Simulation summary

compound, symmetry, case, method, result
Ba3CaLaFe5O13, P4/mmm, -, r2SCAN+U, E_form -2.48 eV/atom
VO(PO4), P4/n, -, HSE06, calculated lowest direct bandgap 3.72 eV
AlSn2I3Cl4, No. 147, (0001) slab, r2SCAN+rVV10, semi-local DFT ionization potential (IP) 6.86 eV; EA (semi-local DFT) 5.24 eV
As4TeSe5, No. 8, -, r2SCAN+rVV10, E_form -0.10 eV/atom
Lu7NbSn16, No. 2, -, r2SCAN, magnetic moment per atom 0.00 μ_B/atom
K3SrCaY3Mn4O16, No. 8, -, HSE06, calculated electronic band gap 1.59 eV
La2Tm3Ru2, No. 2, (111) slab, RPBE, nitrogen adsorption energy calculated with the RPBE functional -1.74 eV
TiNb4S4, No. 12, "(100) slab, slab: large", RPBE, hydrogen adsorption energy calculated with the RPBE functional 0.00 eV